compound & case & functional & remark & energy of reaction with all species adsorbed separately [eV] \\
\hline
elementary step N$_{2}$O* → N$_{2}$* + O* on Cl-covered Ir(111) with 7.8 preadsorbed Cl atoms per nm² & slab area 1.03 × 10⁻¹⁴ cm² per cell & RPBE//rev-vdW-DF2 & not checked against measurements; the layer rearranges into a higher form than its reference, and a lower one may exist; the search may have missed a lower arrangement of the layer & -0.45 \\